Q: What does BEEF-vdW give for V₂Te₃ (R3̄) (remark: not the ground state)?
A: The net magnetization is 0.81 μB/atom.

Task: estimate the DFT (LDA) result for the Sb_Ta defect (next to 13 Ta and 1 Te) in a sheet of Ta₅Te₂ (1 in 20) (remark: doubtful: it includes the strain energy of another functional's geometry).
Answer: substitutional energy 0.40 eV

Task: estimate the PET-OMat-S (machine-learned potential) result for the W_Ta defect (site 1 of 3) in TiTaC₂ (P4mm) (1 in 12).
Answer: substitutional energy 1.53 eV

Q: What does PET-OMat-S (machine-learned potential) give for SrAg₄Ge₂ (Cmmm)?
A: The cell volume per atom is 21.0 Å³/atom.

Q: What does DFT (r2SCAN) give for Sr₂N₂F (C2/c)?
A: The cell volume per atom is 17.9 Å³/atom.

Q: What does r2SCAN+rVV10 give for the (11-20) surface of SrCoSeO6 (P312) (7.3 Å film)?
A: The net magnetization is 0.26 μB/atom.

Q: What does r2SCAN0 give for Mg2GeO4 (Fd-3m)?
A: The calculated maximum bandgap in the neighbourhood of the Fermi energy is 6.699 eV and the calculated HOMO-LUMO gap is 6.699 eV.
Experimentally, Mg2GeO4 (spinel, Fd-3m) has an optical gap of 5.1 eV (film, spectroscopic ellipsometry).

Q: What does DFT (r2SCAN) give for Co₄IrPtCu₄Al₆ (Fmm2) (remark: doubtful: it includes the strain energy of another functional's geometry)?
A: The energy relative to the composition-weighted average of Co₂PtCu₂Al₃ and Co₂IrCu₂Al₃ in their Pmm2 forms is 13.86 meV atom⁻¹.

Q: What does hybrid DFT (HSE06) give for Y substituting for Ba in BaO (P42/mnm) (1 in 16) (remark: doubtful: it includes the strain energy of another functional's geometry)?
A: The substitutional energy is -1.61 eV.

Task: estimate the HSE12 result for In₄Al₄Se₇S (Pm) (remark: doubtful: it includes the strain energy of another functional's geometry).
Answer: energy relative to the composition-weighted average of InAlS₂ and InAlSe₂ in their Pnma forms -1.603 meV atom⁻¹

Q: What does vdW-DF-cx give for the Rb_Ba defect (10-fold site) in Ba₂RhPdGa (P4/nmm) (25% Rb)?
A: The density of states within about 0.4 eV of the Fermi energy is 0.460 states/eV per atom.

Task: estimate the optPBE-vdW result for Ba₈Ir₄Cu₃Au (R3m) (remark: doubtful: it includes the strain energy of another functional's geometry).
Answer: energy relative to the composition-weighted average of Ba₂IrCu and Ba₂IrAu in their R3m forms 0.366 meV atom⁻¹

Task: estimate the DFT-PBEsol result for NiCo₂Ge₂ (P6̄m2) (remark: not the ground state).
Answer: E_form -0.18 eV/atom

Task: estimate the vdW-DF3-opt1 result for the (001) surface of cubic Zr₂C (Fd3̄m) (9.3 Å film).
Answer: density of states within about 0.2 eV of the Fermi energy 0.628 states/eV per atom

Task: estimate the DFT (r2SCAN) result for the v_Si⁰ defect (next to 1 Fe, 6 Mn and 6 Si) in Mn₃FeSi₄ (R3) (32-atom cell).
Answer: density of states within about 0.4 eV of the Fermi energy 0.408 states/eV per atom, DOS spin polarization near EF -39.32 %, total spin moment ms of the cell 32.72 μB and highest spin magnetic moment among all atomic sites 2.707 μB

Q: What does DFT-PBEsol give for the (112̄0) surface of MgLuAlO₄ (R3m) (6.7 Å film)?
A: The specific surface energy is 1.20 J m-2.